Simulation summary

Crystal  Space group  Case  Functional  Remark  Result
4H-silicon carbide  P63mc  vanadium dopant on a Si site paired with a Cl dopant on a C site, 4H polytype, charge +1, spin 3/2, on the quasi-cubic site of C and the quasi-cubic site of Si, about Cs symmetry, nucleus: V with 4 C at 1.98 to 2.43 Å and 1 Cl at 2.35 Å, part of the defect and with the most spin  HSE06  not checked against measurements  quadrupole coupling eQVzz/h of ⁵¹V -3.86 MHz; field-gradient asymmetry η 0.10
hafnium disilicide (HfSi2)  Cmcm  free-standing (010) slab, 0.97 nm thick,, 6 atomic layers, both faces Si-terminated and cut 2.10 Å above the next Hf layer, 300 K, current along [001]  RPBE on rescaled r²SCAN geometries  not checked against measurements  ballistic conductance per width 10.0 G₀/nm; ballistic conductance per cross-sectional area 0.793 ×10¹⁵ S/m²; ratio to the bulk's ballistic conductance per area 1.85; ratio to the bulk's conductivity (at the same constant relaxation time) 1.41